* Ca2LaSe3 in Immm: r2SCAN+rVV10 ρλ along the worst axis 27.7 ×10⁻¹⁶ Ω m²
* C$_5$H$_3$NO$_3$S in Pna2$_1$, no. 33: r2SCAN+rVV10 calculated band-gap energy 2.03 eV
* HfMn$_4$Al in F$\bar{4}$3m, no. 216: r²SCAN ε″ (interband, 3 eV) 15, ε″ (interband, 5 eV) 9.2
* C18H16CuNa2O16 in P-1: r2SCAN+rVV10 n-type DOS effective mass 9.3 m_e, effective DOS N$_c$ (T = 300 K) 7.2e+20 cm⁻³, energy difference from the first conduction band to the next with the same spin 1.31 eV, spin splitting between the conduction band edges 1.35 eV, effective mass of holes 18 m_e, DOS effective mass m*$_{DOS}$ (holes) 6.1 m_e